First-principles data

We ran r2SCAN meta-GGA on Sr2RhInN (space group P4/mmm) and found that its optical dielectric constant (real part, 633 nm) is -9.6 and its imaginary part of the dielectric function at 633 nm is 9.1.